Calculated properties

Cd2Sn2S3Se in Cm | DFT (PBEsol) (remark: without LO-TO splitting) | highest zone-center phonon: 277 cm-1
Tl2VF6 in Fm-3m, under uniaxial strain of +1.6% in the [111] direction, other dimensions fixed | DFT (PBEsol) | lowest optical phonon at the zone centre (negative if imaginary): -26.61 cm⁻¹
SrMgCu2Cd2 in P-3m1 | PET-OMAD-S (machine-learned potential) | volume: 21.4 Å³/atom
SbPO2F6 in P-1 | PBEsol+D3(BJ) | calculated smallest direct gap: 4.743 eV
TiN in P-6m2 | r²SCAN+SOC | density of states within about 0.2 eV of the Fermi level: 0.464 states/eV per atom | largest spin moment on one atom: 0.600 μB | largest orbital moment on one atom, in size: 0.009 μB | energy relative to the rocksalt structure: 340.7 meV/atom
Ti3Co6NiPt2 in C2/m | EAM (force field) (remark: doubtful: it relaxed to a cell whose proportions differ from the given one's by over 8%) | transverse speed of sound in a polycrystal: 2.365 km/s | elastic Debye temperature: 336.2 K
Pb4SnTe5 in C2/m | PET-MAD-S 1.6 (machine-learned potential) | formation energy: -0.48 eV/atom
ZnAl2SnN4 in I-4 | TM | hole mass (harmonic mean over directions): 0.545 m_e
Ge3PbC4 in Pm | DFT (PBEsol) | density of states within about 0.2 eV of the Fermi level: 0.215 states/eV per atom
In2Ga4P3Sb3 in P3m1, cell parameters taken from In2Ga4As3Sb3 | DFT (PBEsol) (remark: without LO-TO splitting) | highest zone-center phonon: 326 cm-1
Pb2ZnI6 in P-31m | r²SCAN+rVV10 | calculated band gap: 2.40 eV
Mo3In in Pm-3n | HSE06 hybrid DFT | density of states within about 0.2 eV of the Fermi level: 0.407 states/eV per atom | shear modulus (Hill average): 102.9 GPa | Young's modulus (Hill average): 269.4 GPa | elastic constant C11: 425.7 GPa | elastic constant C12: 139.8 GPa | elastic constant C44: 82.36 GPa
ScAu5 in F-43m | r2SCAN meta-GGA | density of states within about 0.2 eV of the Fermi level: 0.560 states/eV per atom
AgCu8 in I4/mmm, biaxially strained by +0.8% in the (001) plane | r2SCAN meta-GGA | volume: 12.2 Å³/atom
NbReMo2Se8 in Pmm2, biaxially strained by -1.5% in the (010) plane | r²SCAN+rVV10 | lattice constant a: 3.319 Å | lattice constant b: 12.76 Å | lattice constant c: 5.702 Å | density: 7.581 g/cm³ | mean distance to the nearest neighbour: 2.519 Å | shortest distance from Nb to its first shell of neighbours: 2.557 Å
SrPb2SnTe4 in P4/mmm | HSE06 hybrid DFT | bulk modulus: 40 GPa
c-zirconium(IV) nitride, biaxially strained by +1% in the (110) plane | DD-RSH-CAM | calculated band gap: 1.51 eV [experiment: unstrained Zr3N4 (cubic Th3P4 type, I-43d): band gap = 1.6 eV (direct; spectroscopy combined with theory, soft X-ray spectroscopy)]
magnesium telluride (MgTe) in P42/mnm, P = 1 GPa | DFT (PBEsol) | static dielectric constant: 7.6 [experiment: MgTe (β, wurtzite, P63mc) at ambient pressure: static permittivity = 6.1]
Cs4TlBr5 in I4 | MACE-MPA-0 (machine-learned potential) | shear modulus (Hill average): 4.69 GPa | Young's modulus (Hill average): 12.07 GPa | elastic constant C11: 20.48 GPa | elastic constant C12: 6.27 GPa | elastic constant C13: 3.75 GPa | elastic constant C33: 17.62 GPa
IrRhPt10 in I4/mmm, biaxially strained by +3% in the (001) plane | DFT (PBEsol) (remark: without LO-TO splitting) | highest zone-center phonon: 203 cm-1
Ti2ZnGe3 in Amm2, under biaxial strain of +2% in the (100) plane, other dimensions fixed | DFT (PBEsol) | lowest optical phonon at the zone centre (negative if imaginary): 82.16 cm⁻¹
wurtzite boron phosphide | rSCAN (remark: doubtful: it includes the strain energy of another functional's geometry) | energy relative to the zinc blende structure: 14.06 meV/atom
Mg2NiN2 in C2/m | r2SCAN meta-GGA (remark: without LO-TO splitting) | highest zone-center phonon: 734 cm-1
BaHfSe3 in R-3c | DFT (PBEsol) (remark: doubtful) | electron effective mass: 0.26 m_e
LiSnAs in R-3m | HSEsol | calculated band gap: 0.00 eV
potassium hexafluororuthenate(V) (KRuF6) in R-3 | HSE06 hybrid DFT | calculated band gap: 3.89 eV
FeCu3 in P4/mmm | PET-OMat-S (machine-learned potential) (remark: doubtful) | volume: 12.0 Å³/atom
ordered Sn0.2Si0.4Ge0.4 in Cm, P = 0.5 GPa | r2SCAN meta-GGA | longest distance from Si to its first shell of neighbours: 2.594 Å | change in volume: -0.677 %
NaFeS3 in R-3 | vdW-DF3-opt1 (remark: without LO-TO splitting) | highest zone-center phonon: 426 cm-1
Ir3Ga in P4/mmm | v2-sregTM | density of states within about 0.2 eV of the Fermi level: 0.823 states/eV per atom | mean Fermi velocity: 4.415 10⁵ m/s
Ag2CdPbO4 in I-42m | DFT (PBEsol) | volume: 16.7 Å³/atom
MgGa3O in Pm-3m | TM | volume: 17.3 Å³/atom